{"formula": "bismuth copper oxytelluride", "sg": "P4/nmm, no. 129", "xc": "r2SCAN", "elastic shear modulus [GPa]": 22, "E [GPa]": 60}
{"formula": "Sc31WAg32", "sg": "Im-3m", "xc": "r2SCAN", "elastic shear modulus [GPa]": 29, "E [GPa]": 79}
{"formula": "Th-Mg-Bi compound Th₃MgBi₅", "sg": "P6₃/mcm, no. 193", "xc": "r2SCAN+rVV10", "elastic shear modulus [GPa]": 25, "E [GPa]": 67}
{"formula": "Zr-Mn-Al compound Zr₃Mn₈Al", "sg": "P3m1, no. 156", "xc": "r2SCAN", "elastic shear modulus [GPa]": 67, "E [GPa]": 155}